Simulation summary

crystal  symmetry  case  functional  remark  result
Ga3Li  Pm-3m  -1.6% biaxial strain parallel to (111)  PET-OMAD-S (machine-learned potential)  -  strain energy Es 2.004 meV atom⁻¹; mean in-plane normal stress in the tension-positive convention -1.399 GPa
CrTiTaN3  P-3m1  -  LAK  doubtful: it includes the strain energy of another functional's geometry  ΔHf -1.08 eV per atom
LaLuO3  Pnma  uniaxial strain ε = +3% along [001]  MACE-MPA-0+D3(BJ) (machine-learned potential)  -  strain energy Es 7.413 meV atom⁻¹; uniaxial normal stress (compression negative) 5.640 GPa
ZrSnS2Se2  -  two-dimensional (2D) nanosheet  HSE06  doubtful  valence band maximum below the vacuum level 6.42 eV